| formula | symmetry | theory | optical anisotropy Δn | refractive index n | observed |
|---|---|---|---|---|---|
| Li₂ThWN₄ | Pc | r2SCAN, of the electrons alone, at long wavelengths | 0.193 | 2.408 | - |
| MnTiO₄ | Pmc2₁ | HSE06, on the structure from r2SCAN+U, of the electrons alone, at long wavelengths | 0.561 | 2.476 | - |
| pyrochlore Cd₂Nb₂O₇ | - | HSE06, of the electrons alone, at long wavelengths | 0.000 | 2.289 | - |
| AlVO₄ | C2/m | r2SCAN+U, of the electrons alone, at long wavelengths | 0.291 | 2.170 | - |
| PbTi₃O₇ | Cm | HSE06, of the electrons alone, at long wavelengths | 0.154 | 2.346 | - |
| beta-TaON | - | r2SCANh, of the electrons alone, at long wavelengths | 0.259 | 2.713 | - |
| LaAgO₂ | R3̄m | r2SCANh, of the electrons alone, at long wavelengths | 0.059 | 2.056 | - |
| Na₃AgAu₂Se₃ | P2₁/m | r2SCANh, of the electrons alone, at long wavelengths | 0.711 | 2.077 | - |
| LaDyTi₂O₅S₂ | C2/m | r2SCAN, of the electrons alone, at long wavelengths | 0.019 | 2.490 | - |
| K₂Hf₃O₆(O₂) | P2₁/m | r2SCAN0, of the electrons alone, at long wavelengths | 0.127 | 1.646 | - |
| BeGaAsTe | P3m1 | r2SCAN, of the electrons alone, at long wavelengths | 0.017 | 2.999 | - |
| Zn8(NH2)8ClF7 | P1 | r2SCAN, of the electrons alone, at long wavelengths | 0.037 | 1.525 | - |
| Te₃SeO₈ | P1̄ | r2SCAN, of the electrons alone, at long wavelengths | 0.127 | 2.163 | - |
| Bi₁₂SiO₂₀ | I23 | r2SCANh, of the electrons alone, at long wavelengths | 0.000 | 2.310 | refractive index 2.55 (at 650 nm) |
| WTe2 | P63/mmc | HSE06+D3, of the electrons alone, at long wavelengths | 0.835 | 3.919 | - |
| TiWO₅ | I4 | r2SCAN+U, of the electrons alone, at long wavelengths | 0.036 | 2.279 | - |
| LiAlW2O8 | Cm | r2SCAN+U, of the electrons alone, at long wavelengths | 0.264 | 2.005 | - |
| Hf2TeO6 | P21/c | r2SCAN, of the electrons alone, at long wavelengths | 0.084 | 2.186 | - |
| InPa₃N₆ | Cmc2₁ | r2SCANh, of the electrons alone, at long wavelengths | 0.031 | 2.967 | - |
| ScSbS3 | Pnma | r2SCANh, of the electrons alone, at long wavelengths | 0.083 | 2.937 | - |
| Sr₂TiTa₂WO₁₂ | P3 | HSE06, of the electrons alone, at long wavelengths | 0.301 | 1.917 | - |
| Gd2Si3O9 | P63/mcm | HSE06, on the structure from r2SCAN, of the electrons alone, at long wavelengths | 0.017 | 1.678 | - |
| SrPrIO₆ | P3̄1c | r2SCAN0, of the electrons alone, at long wavelengths | 0.143 | 1.738 | - |
| BaLa₄Ti₄O₁₅ | P3̄ | r2SCAN, of the electrons alone, at long wavelengths | 0.189 | 2.291 | - |
| LiAl₂TaN₄ | Pmn2₁ | r2SCAN, of the electrons alone, at long wavelengths | 0.110 | 2.211 | - |
| LaTiO₂N | I2₁2₁2₁ | r2SCAN, of the electrons alone, at long wavelengths | 0.449 | 2.777 | - |
| CsHgScSe₃ | P3m1 | HSEsol, of the electrons alone, at long wavelengths | 0.139 | 2.528 | - |
| Y₂HfGeTe₆ | C2/m | r2SCAN, of the electrons alone, at long wavelengths | 0.379 | 3.434 | - |
| NaScTi₂O₆ | Pmc2₁ | PBE0, of the electrons alone, at long wavelengths | 0.023 | 2.217 | - |
| ilmenite CdTiO₃ | R3̄ | r2SCANh, of the electrons alone, at long wavelengths | 0.154 | 2.204 | - |
| VWSe2S2 | P-6m2 | HSE06, on the structure from r2SCAN+U+rVV10, of the electrons alone, at long wavelengths | 1.682 | 3.625 | - |
| La2BeO4 | Pnma | r2SCAN, of the electrons alone, at long wavelengths | 0.012 | 1.933 | - |